Compound, Space group, System, Method, Remark, Result
trigonal BaInGeF, "P3m1, no. 156", -, HSE, -, "min[E_CB2(k) − E_CB1(k)] for k near the CBM (HSE06, up to 5 eV) 1.33 eV"
tetragonal NdBi2O4Cl, "P4/mmm, no. 123", carriers: electrons, HSE, without spin-orbit coupling, "min[E_CB2(k) − E_CB1(k)] for k near the CBM (HSE06, up to 5 eV) 2.31 eV"
defect chalcopyrite CdIn2Te4, -, -, HSE, -, "min[E_CB2(k) − E_CB1(k)] for k near the CBM (HSE06, up to 5 eV) 0.78 eV"
hexagonal WSi2, P6222, -, HSE, -, "min[E_CB2(k) − E_CB1(k)] for k near the CBM (HSE06, up to 5 eV) 0.68 eV"
rhombohedral Zn3Al2Te6, "R3, no. 146", -, HSE, -, "min[E_CB2(k) − E_CB1(k)] for k near the CBM (HSE06, up to 5 eV) 0.07 eV; larger of the electron and hole density-of-states effective masses (HSE06) 1.05 m_e"
BiScO4, P2/c, -, HSE, -, "min[E_CB2(k) − E_CB1(k)] for k near the CBM (HSE06, up to 5 eV) 1.63 eV"
orthorhombic LiSrBi, "Pnma, no. 62", carriers: both, HSE, -, "min[E_CB2(k) − E_CB1(k)] for k near the CBM (HSE06, up to 5 eV) 0.00 eV; HSE06 hole effective mass along the lightest direction 0.11 m_e; HSE06-calculated hole mass m_h along the highest-mass direction 0.43 m_e; assured DOS mass m_d* for holes from HSE06 0.20 m_e; valence-band N_v*K* at the HSE06 level 1.0; assured hole complexity factor calculated with the HSE06 hybrid functional 1.0"
CuPt-ordered GaAlAs2, R3m, -, HSE, -, "min[E_CB2(k) − E_CB1(k)] for k near the CBM (HSE06, up to 5 eV) 0.94 eV"
tetragonal In2GeTe, "I-42d, no. 122", -, HSE, -, "min[E_CB2(k) − E_CB1(k)] for k near the CBM (HSE06, up to 5 eV) 1.31 eV"
cubic MgIn2S4, "Fd-3m, no. 227", -, HSE, -, "min[E_CB2(k) − E_CB1(k)] for k near the CBM (HSE06, up to 5 eV) 0.01 eV"
chalcopyrite BeSnP2, -, -, HSE, -, "min[E_CB2(k) − E_CB1(k)] for k near the CBM (HSE06, up to 5 eV) 0.13 eV"
triclinic CdIn3AsTe4, "P1, no. 1", -, HSE, -, "min[E_CB2(k) − E_CB1(k)] for k near the CBM (HSE06, up to 5 eV) 2.06 eV"